DFT results

Calculations on SiHOH(ads) → SiOH(ads) + H(ads) on the Mo(111) surface with r²SCAN+rVV10//rev-vdW-DF2 (remark: the same calculation in rev-vdW-DF2 missed its lab check) yield an activation energy from the adsorbed reactant of 0.11 eV.